Computed values

Compound  Space group  System  Functional  Remark  Result
C-type scandium oxide  -  Ru in an interstitial position, with the pure elements as reservoirs  HSE06  a lower state may be missing; a hybrid suits this metal reservoir poorly; not checked against measurements  formation energy with Fermi level at valence band top (charge 0) 5.87 eV
amorphous Ga-Zn-O with Ga:Zn = 1:5  -  Zn atom (bonded to 5 O at 2.01 to 2.34 Å), defect-free, quenched sample 5  LAK on r²SCAN geometries  such values missed their lab check; a learned potential made the glass; the sign means little, as η is near 1  quadrupole coupling C_Q of ⁶⁷Zn 13.3 MHz
[Pb(C3H4N2)2(H2O)2]2+ cation in aqueous media  -  distorted seesaw, singlet, ligand bound by 2 ring N, protonated at ring N ×2; ligand, in any protonation state: imidazole  ωB97M-V/SMD//B3LYP-D4 with no outer waters  -  lowest Wiberg bond order from Pb to the ligand's ring N 0.41; highest Wiberg bond order from Pb to the ligand's ring N 0.42; lowest Wiberg bond order from Pb to water 0.20; highest Wiberg bond order from Pb to water 0.21
wurtzite gallium nitride  P6_3mc  complex of N-site F and Ga-site Sc, net spin 0 μB at charge +2 and 1 μB at charge +1  DD-r²SCAN + one-dimensional multiphonon theory with HSE06 coupling  one charge is never the lowest (negative U); one vibration describes it poorly; such values missed their lab check badly, and real capture can be far faster  direct multiphonon capture cross-section at 300 K (hole capture at charge +1) 5.8e-23 cm²
the aqueous oxidation of the Ga-N bond of GaCl2(H2O)-NH2 (a cluster model of GaN) by Br2  -  3 further explicit waters, etchant at 1 mol/L, multistep oxidation  r²SCAN-D4/SMD//B3LYP-D4  this method missed its lab check; includes the metal's uptake of water; the metal may hold too few waters  Gibbs energy of the reactant complex relative to the separated reactants (25 °C) 23.7 kJ/mol; Gibbs energy of the first intermediate relative to the separated reactants (with the bond whole and no new group other than water on the metal, 25 °C) 16.8 kJ/mol; Gibbs energy of the second intermediate relative to the separated reactants (with the bond whole and no new group other than water on the metal after the oxidant has split, 25 °C) 28.3 kJ/mol; Gibbs energy of the third transition state relative to the separated reactants (Ga-Br forms, 25 °C) 52.0 kJ/mol; Gibbs energy of the third intermediate relative to the separated reactants (with the bond whole and a new group other than water on the metal after the oxidant has split, 25 °C) 31.4 kJ/mol; Gibbs energy of the product complex relative to the separated reactants (25 °C) 23.5 kJ/mol
monoclinic zirconia  -  complex of O-site Cl and O-site N, charge +3, spin 1/2, on the O site with 3 Zr at a mean 2.09 Å and the O site with 3 Zr at a mean 2.09 Å, about C1 symmetry, nucleus: Zr with 7 O at 2.07 to 2.29 Å, 3.02 Å from the atom with the most spin  r²SCAN on HSE06 geometries  -  quadrupole coupling eQVzz/h of ⁹¹Zr -39.9 MHz; net spin on the atom (in its Voronoi cell) 0.007 electrons
β-Si3N4(0001) with respective NH2 and NH surface densities of 6.0 and 6.0 nm⁻²  -  reaction N-SiH2(SiH3)* + NH3 → N-SiH2(NH2)* + SiH4 (co-reactant's ligand exchange; following N-H* + Si3H8 → N-SiH2(SiH3)* + SiH4; the grafted Si is bonded to one NH of the surface), 1.50 nm² cell  transition-state theory on HSE06-D3(BJ)//r²SCAN+rVV10  r2SCAN+rVV10 missed its lab check on barriers  log10 of the rate constant of crossing the barrier in s⁻¹ (from the adsorbed state, 300 °C) 1.8; log10 of the rate constant of crossing the barrier in s⁻¹ (from the adsorbed state, 400 °C) 3.2
perovskite polymorph of PbZrO3  -  stress-free, space group R3c  r²SCAN+rVV10  not checked against measurements  shortest pseudocubic lattice constant 4.152 Å; middle pseudocubic lattice constant 4.152 Å; longest pseudocubic lattice constant 4.153 Å; volume per formula unit 71.61 Å³; largest displacement from an ideal site 0.51 Å
sapphire (alumina)  -  complex of Al-site Y and Al-site Zn, charge +1, spin 1, about C1 symmetry, nucleus: Al with 6 O at 1.83 to 2.01 Å, 1.89 Å from the atom with the most spin  HSE06  the isotropic part lacks core polarization  isotropic ²⁷Al hyperfine coupling a -12.7 MHz; axial ²⁷Al hyperfine coupling b (A∥ = a + 2b) 0.59 MHz
hydroxylated monoclinic HfO2(001) surface (7.6 bridging OH/nm²)  -  C atom (in C5HF6O2; bonded to H and 2 C) of reacted hexafluoroacetylacetone (enol) (split into C5HF6O2 (on Hf) and H (on O)), coverage 0.95 per nm²  r²SCAN+rVV10  other products may be lower  bond length C-H 1.08 Å; shortest bond length C-C 1.39 Å; longest bond length C-C 1.41 Å; height above the adsorbate-free surface's top heavy atom 3.3 Å
amorphous Ga2O3  -  108 O atoms, defect-free, quenched sample 7  r²SCAN with semicore states  such values missed their lab check; a learned potential made the glass  mean size of the quadrupole coupling C_Q of ¹⁷O (over all) 5.29 MHz; mean size of the quadrupole coupling C_Q of ¹⁷O (over the 99 bonded to 3 metals) 5.48 MHz; mean size of the quadrupole coupling C_Q of ¹⁷O (over the 7 bonded to 4 metals) 2.55 MHz
product adduct in the gas-phase ligand-exchange reaction of RhCl3 with GeH4 to give RhHCl2 and GeH3Cl  -  singlet  ωB97M-V//ωB97X-D3(BJ)  not checked against measurements; a ground state's spin is unsure  enthalpy at 298 K relative to the separated reactants -181.2 kJ/mol
zirconium carbide (ZrC)  Fm-3m  Re interstitial migration  PBEsol on r²SCAN geometries  not checked against measurements  migration barrier (in all three dimensions) 0.26 eV; solution energy at the highest saddle (against bulk Re) 9.32 eV
cyclo[CH(O)CHCHCHCH]* + O* → cyclo[CCHCH(O)CHCH]* + OH* on Ir(100)  -  -  optB88-vdW//rev-vdW-DF2  not checked against measurements  reaction energy (each species adsorbed separately) 0.36 eV
fluorine-terminated m-HfO2(-111) with a F surface density of 18.3 nm⁻²  -  reaction Hf(HCOO)4* → Hf vacancy + Hf(HCOO)4(g) at a top Hf atom (originally bonded to 6 F; already out on the surface, 6.3 Å from its lattice site), in a rebuilt form of the surface, 1.31 nm² cell  RPBE//r²SCAN+rVV10  not checked against measurements; the last uptake includes an O atom's return to its site; the surface has many rebuilt forms, and lower ones may exist; the surface is metastable, as it has a lower form  desorption energy of the etch product 0.77 eV
GaSb (F-43m) with Pb on 3.12% of the Ga sites (5.5×10²⁰ cm⁻³)  -  periodic array of neutral dopants, at the undoped r2SCAN+rVV10 lattice, no spin-orbit coupling  TASK on r²SCAN geometries  not checked against measurements  theoretical band gap of the undoped host 0.891 eV
H* on Al-terminated Al3Ta(110) with Ta preadsorbed at a coverage of 17.9 nm⁻²  -  1.4 nm² cell  rev-vdW-DF2  -  net Bader charge on the adsorbate -0.55 e; work function change on adsorption 0.06 eV; highest harmonic wavenumber of the adsorbate 1293 cm-1
interstitial Ir in amorphous Zn2SiO4  -  charge 0, mean over cells  PBEsol on r²SCAN geometries  not checked against measurements; a learned potential made the glass; charge or spin leaves the guest in some cells  barrier to migrate 10 Å from its lowest site 2.73 eV
tungsten carbide (WC)  P-6m2  Os in an interstitial position  r²SCAN  -  Bader charge of Os -0.36 e; magnetic moment of Os 0 μB; relaxation volume 24.2 Å³; shortest Os-C distance 1.84 Å; shortest Os-W distance 2.34 Å
amorphous SiO2 with 1.4 × 10¹⁴ free OH groups/cm²  -  etch step (*O)SiF3 + HCl(g) → *OH + SiClF3(g) (HCl breaking the last Si-O back bond; once the site has reacted with 2 HF), at the Si that starts bonded to F at 1.56, F at 1.57, F at 1.58 and O at 1.59 Å, whose 1.59 Å bond breaks, 1.45 nm² cell  HSE06-D3(BJ)//r²SCAN+rVV10  r2SCAN+rVV10 missed its lab check on barriers; one patch of a glass that a learned potential made; one site of one small amorphous model; the surface is metastable, as it has a lower form  activation barrier (from the adsorbed state) 1.31 eV; transition-state energy (relative to the separated reactants) 1.07 eV; reverse barrier (from the adsorbed products) 0.93 eV; overall barrier (largest rise from any state to a later one, desorption included) 1.31 eV
(2×2) adatom and rest-atom reconstruction of bare Si(111)  -  surface Si atom (bonded to 2 Si, and to 2 O of the adsorbate; 0.4 Å above the adsorbate-free surface's top heavy atom) beside reacted acetylacetone (enol) (split into C5H7O2 (on Si) and H (on Si)), coverage 0.65 per nm²  r²SCAN+rVV10  the real surface's full reconstruction is left out; other products may be lower  bond length Si-Si 2.43 Å; bond length Si-O (to the adsorbate) 1.74 Å
single lead atom on free-standing graphene with a divacancy whose 4 rim atoms alternate N, O, N, ...  -  -  r²SCAN+rVV10  this method missed its lab check  binding energy (at its deepest site, against the free atom, positive if bound) 2.26 eV; energy relative to the free atom (at the transition state for passing through) 0.54 eV; energy relative to bulk Pb (at its deepest site) 0.84 eV; energy relative to bulk Pb (at the transition state for passing through) 3.64 eV; energy relative to an adatom on the pristine sheet (at its deepest site) -1.79 eV; energy relative to an adatom on the pristine sheet (at the transition state for passing through) 1.02 eV
monoclinic (P21/c) Hf0.5Zr0.5O2 with Ge on 3.12% of the cation sites and Ce on 3.12% of the cation sites  -  stress-free, one quasi-random Hf15Zr15GeCeO64 cell  HSE06 on r²SCAN+rVV10 geometries  not checked against measurements  highest filled level relative to the polar Pca21 phase's (aligned at the anions) 0.04 eV; lowest empty level relative to the polar Pca21 phase's (aligned at the anions) 0.15 eV
amorphous Ga-Zn-O with Ga:Zn = 1:2  -  O atom (bonded to 2 Ga and 1 Zn; 3.05 Å from the defect) at interstitial H (charge +1; as a hydroxyl; nearest metals Zn at 2.3 Å, Zn at 2.5 Å, Ga at 2.6 Å, Zn at 2.8 Å and Ga at 2.9 Å)  r²SCAN  such values missed their lab check; a learned potential made the glass; includes a lasting rearrangement of the glass  quadrupole coupling C_Q of ¹⁷O 5.04 MHz; field-gradient asymmetry η 0.58
Fd-3m Si_(1−x)Be_x with x = 1.56% (7.7×10²⁰ substitutional Be atoms per cm³)  -  periodic array of neutral dopants, at the undoped r2SCAN lattice, no spin-orbit coupling  TASK on r²SCAN geometries  the same calculation in HSE06 missed its lab check  optical effective mass (undoped host with as many holes in rigid bands) 0.362 m_e; unscreened plasma energy (undoped host with as many holes in rigid bands) 2.43 eV
reaction Ru(EtCp)(dmpd)* → Ru(dmpd)* + (EtCp)* on Ru(10-15) precovered with 5.9 CO per nm²  -  1.69 nm² cell, dmpd: 2,4-dimethylpentadienyl  optB88-vdW//rev-vdW-DF2  the same calculation in rev-vdW-DF2 missed its lab check on clean surfaces' barriers; no saddle was found on the path; the clean surface's value is doubtful; it binds differently on the clean surface  energy of the proposed path's top less that on the clean surface, both relative to the gas 0.50 eV
wet-etch step in which water cleaves the Ti-O bond of Ti(OSiH3)2(OH)-OSiH3 (cluster model of Ti silicate)  -  3 further explicit waters, in pure water, hydrolysis  r²SCAN-D4/SMD//B3LYP-D4  this method missed its lab check; the change with temperature is unreliable; the metal has fewer neighbors than in many solids, so may react far more easily than its film; the metal may hold too few waters; ωB97M-V's barriers on metals are below measured ones; forms with a further bridge, which can be much lower, were left out  log10 of the Eyring rate per bond in s⁻¹ (80 °C, in pure water) 4.5; log10 of the Eyring rate per bond in s⁻¹ (160 °C, in pure water) 4.2
wz-GaN:Sr,Sn with 12.5% Sr and 12.5% Sn as percentages of all cation sites  -  stress-free, one quasi-random Ga36Sr6Sn6N48 cell, uniform polarization reversal through the layered hexagonal structure  r²SCAN+rVV10  not checked against measurements  switching barrier 382.5 meV per formula unit; energy of the reversed state relative to the start, with the dopants left in place -6.7 meV per formula unit; spontaneous polarization (half the charge switched along c) 120.8 μC/cm²
HfSiO4  I41/amd  P on Si's site next to Y on Hf's site, charge 0  r²SCAN  -  Bader charge of Hf (one atom 4.5 Å from the defect's centre) 2.73 e; Bader charge of O (mean over 2 atoms 4.5 Å from the defect's centre) -1.48 e
CaF2  Fm-3m  vacancy of Ca, net spin 1 μB at charge +1 and 0 μB at charge 0  HSE06  -  transition level above valence band (+1/0) 1.13 eV; transition level below conduction band (+1/0) 8.31 eV
Co_6 cluster on the clean m-WO3(001) surface  -  lowest form found, unreacted with the surface  PBEsol  the same calculation in r2SCAN+rVV10 missed its lab check; an atom lies within the surface  energy per atom relative to the bulk metal 1.46 eV; binding energy per atom against free atoms (positive if bound) 4.36 eV; energy to split into adsorbed clusters of 4 and 2 atoms 0.04 eV; energy to split into adsorbed clusters of 3 and 3 atoms 1.18 eV
the aqueous cleavage of the Ge-O bond of Ge(OH)3-OSiH3 (a cluster model of SiGe's oxide) by H3PO4  -  6 further explicit waters, etchant at 1 mol/L, associative path  PBE0-D3(BJ)/SMD//B3LYP-D4  this method missed its lab check  Gibbs energy barrier at 25 °C (largest rise from the reactants or any minimum reached first) 50.1 kJ/mol; log10 of the Eyring rate per bond in s⁻¹ (25 °C, 1 mol/L of etchant) 4.0